Calculations on the gas-phase reaction GeCl3(OtBu) → GeCl2(OtBu) + Cl with CCSD(T)//PBE0-D3(BJ) yield a BDE at 298 K of 379.7 kJ mol⁻¹.
With CCSD(T)//PBE0-D3(BJ), we obtain for the gas-phase reaction Hf(MeCp)F3 → Hf(MeCp)F2 + F (remark: not checked against measurements) a BDE at 298 K of 658.1 kJ mol⁻¹.
Calculations on the gas-phase reaction Ca(OAc)2 → Ca(OAc) + OAc with PBE0-D3(BJ) (remark: not checked against measurements) yield a BDE at 298 K of 527.9 kJ mol⁻¹ and a ΔS of reaction at T = 298 K and p = 1 bar of 178 J/(mol K).
With CCSD(T)//PBE0-D3(BJ), we obtain for the gas-phase reaction Ti(C5Me5)F3 → Ti(C5Me5)F2 + F a BDE at 298 K of 539.8 kJ mol⁻¹.
With CCSD(T)//PBE0-D3(BJ), we obtain for the gas-phase reaction TiCl4(OH2) → TiCl4 + H2O (remark: not checked against measurements) a BDE at 298 K of 29.4 kJ mol⁻¹.
With CCSD(T)//PBE0-D3(BJ), we obtain for the gas-phase reaction WCl5(thf) → WCl5 + THF (thf: tetrahydrofuran) (remark: spin-orbit coupling is treated only roughly) a BDE at 298 K of 100.9 kJ mol⁻¹.
Calculations on the gas-phase reaction Cu(nacnac)(SMe2) → Cu(nacnac) + Me2S (nacnac: N,N'-dimethyl-2,4-pentanediiminato) with ωB97M-V//PBE0-D3(BJ) (remark: this method missed its lab check) yield a BDE at 298 K of 89.9 kJ mol⁻¹, a ΔG_rxn at 298 K and 1 bar of 45 kJ mol⁻¹, a ΔG_rxn at 500 K and 1 bar of 11 kJ mol⁻¹ and a ΔG_rxn at 700 K and 1 bar of -21 kJ mol⁻¹.
Calculations on the gas-phase reaction AuCl(PH3) → AuCl + PH3 with ωB97M(2)//PBE0-D3(BJ) (remark: this method missed its lab check) yield a BDE at 298 K of 234.9 kJ mol⁻¹.
With r²SCAN-D4//PBE0-D3(BJ), we obtain for the gas-phase reaction Zr(nPr)(NMe2)3 → Zr(NMe2)3 + nPr (remark: not checked against measurements) a BDE at 298 K of 262.8 kJ mol⁻¹.
Calculations on the gas-phase reaction In(dmamp)3 → In(dmamp)2 + dmamp (dmamp: 1-dimethylamino-2-methyl-2-propoxo) with ωB97M(2)//PBE0-D3(BJ) (remark: not checked against measurements) yield a BDE at 298 K of 365.2 kJ mol⁻¹.
Calculations on the gas-phase reaction Ti(MeCp)Et3 → Ti(MeCp)Et2 + Et with PBE0-D3(BJ) yield a BDE at 298 K of 202.3 kJ mol⁻¹ and a ΔS of reaction at T = 298 K and p = 1 bar of 180 J/(mol K).
With PBE0-D3(BJ), we obtain for the gas-phase reaction AsCl3 → AsCl2 + Cl a BDE at 298 K of 308.0 kJ mol⁻¹ and a ΔS of reaction at T = 298 K and p = 1 bar of 139 J/(mol K).
With CCSD(T)//PBE0-D3(BJ), we obtain for the gas-phase reaction GeH3(NH2) → GeH2(NH2) + H a BDE at 298 K of 344.1 kJ mol⁻¹.
Calculations on the gas-phase reaction PbEt2 → PbEt + Et with ωB97M(2)//PBE0-D3(BJ) yield a BDE at 298 K of 166.5 kJ mol⁻¹.
Calculations on the gas-phase reaction Zn(dmamp)2 → Zn(dmamp) + dmamp (dmamp: 1-dimethylamino-2-methyl-2-propoxo) with ωB97M-V//PBE0-D3(BJ) (remark: not checked against measurements) yield a BDE at 298 K of 420.8 kJ mol⁻¹, a ΔG_rxn at 298 K and 1 bar of 352 kJ mol⁻¹, a ΔG_rxn at 500 K and 1 bar of 302 kJ mol⁻¹ and a ΔG_rxn at 700 K and 1 bar of 254 kJ mol⁻¹.
Calculations on the gas-phase reaction SiH3Et → SiH3 + Et with ωB97M-V//PBE0-D3(BJ) in PySCF yield a BDE at 298 K of 357.8 kJ mol⁻¹.
With ωB97M-V//PBE0-D3(BJ), we obtain for the gas-phase reaction Co(SiH3)(CO)4 → Co(SiH3)(CO)3 + CO (remark: this method missed its lab check) a BDE at 298 K of 136.1 kJ mol⁻¹, a ΔG_rxn at 298 K and 1 bar of 89 kJ mol⁻¹, a ΔG_rxn at 500 K and 1 bar of 56 kJ mol⁻¹ and a ΔG_rxn at 700 K and 1 bar of 24 kJ mol⁻¹.
Calculations on the gas-phase reaction TaCl4(OSiMe3) → TaCl4 + OSiMe3 with CCSD(T)//PBE0-D3(BJ) (remark: not checked against measurements) yield a BDE at 298 K of 480.9 kJ mol⁻¹.
Calculations on the gas-phase reaction V(O)Me3 → V(O)Me2 + Me with ωB97M-V//PBE0-D3(BJ) yield a BDE at 298 K of 229.9 kJ mol⁻¹, a ΔG_rxn at 298 K and 1 bar of 182 kJ mol⁻¹, a ΔG_rxn at 500 K and 1 bar of 149 kJ mol⁻¹ and a ΔG_rxn at 700 K and 1 bar of 116 kJ mol⁻¹.
With PBE0-D3(BJ), we obtain for the gas-phase reaction As(SiMe3)3 → As(SiMe3)2 + SiMe3 a BDE at 298 K of 299.1 kJ mol⁻¹ and a ΔS of reaction at T = 298 K and p = 1 bar of 210 J/(mol K).
Calculations on the gas-phase reaction Zr(nPr)Cl3 → ZrCl3 + nPr with ωB97M(2)//PBE0-D3(BJ) (remark: not checked against measurements) yield a BDE at 298 K of 281.4 kJ mol⁻¹.
With r²SCAN-D4//PBE0-D3(BJ), we obtain for the gas-phase reaction Sc(SMe)3 → Sc(SMe)2 + SMe (remark: not checked against measurements) a BDE at 298 K of 363.4 kJ mol⁻¹.
With ωB97M(2)//PBE0-D3(BJ), we obtain for the gas-phase reaction RuH2(CO)4 → RuH2(CO)3 + CO (remark: this method missed its lab check) a BDE at 298 K of 163.8 kJ mol⁻¹.
Calculations on the gas-phase reaction Zr(OMe)4(NH2Me) → Zr(OMe)4 + MeNH2 with ωB97M(2)//PBE0-D3(BJ) (remark: not checked against measurements) yield a BDE at 298 K of 64.1 kJ mol⁻¹.
Calculations on the gas-phase reaction TiF4(C2H4) → TiF4 + C2H4 with r²SCAN-D4//PBE0-D3(BJ) (remark: not checked against measurements; a ligand is only loosely held) yield a BDE at 298 K of 15.1 kJ mol⁻¹.
With CCSD(T)//PBE0-D3(BJ), we obtain for the gas-phase reaction MnCp(CO)2(py) → MnCp(CO)2 + pyridine (py: pyridine) (remark: a ground state's spin is unsure) a BDE at 298 K of 161.3 kJ mol⁻¹.
With PBE0-D3(BJ), we obtain for the gas-phase reaction SiCl3(OPh) → SiCl3 + OPh (remark: not checked against measurements) a BDE at 298 K of 385.7 kJ mol⁻¹ and a ΔS of reaction at T = 298 K and p = 1 bar of 188 J/(mol K).
With ωB97M-V//PBE0-D3(BJ), we obtain for the gas-phase reaction Zn(OAc)2 → Zn(OAc) + OAc (remark: not checked against measurements) a BDE at 298 K of 440.1 kJ mol⁻¹, a ΔG_rxn at 298 K and 1 bar of 384 kJ mol⁻¹, a ΔG_rxn at 500 K and 1 bar of 343 kJ mol⁻¹ and a ΔG_rxn at 700 K and 1 bar of 303 kJ mol⁻¹.
With CCSD(T)//PBE0-D3(BJ), we obtain for the gas-phase reaction SnH3(NEtMe) → SnH2(NEtMe) + H a BDE at 298 K of 300.8 kJ mol⁻¹.
Calculations on the gas-phase reaction ZrCl2(NH2)2 → ZrCl(NH2)2 + Cl with CCSD(T)//PBE0-D3(BJ) (remark: not checked against measurements) yield a BDE at 298 K of 488.6 kJ mol⁻¹.
Calculations on the gas-phase reaction Mo(OtBu)6 → Mo(OtBu)5 + OtBu with PBE0-D3(BJ) (remark: not checked against measurements) yield a BDE at 298 K of 188.1 kJ mol⁻¹ and a ΔS of reaction at T = 298 K and p = 1 bar of 223 J/(mol K).
Calculations on the gas-phase reaction InMe2(OSiMe3) → InMe2 + OSiMe3 with r²SCAN-D4//PBE0-D3(BJ) (remark: not checked against measurements) yield a BDE at 298 K of 387.7 kJ mol⁻¹.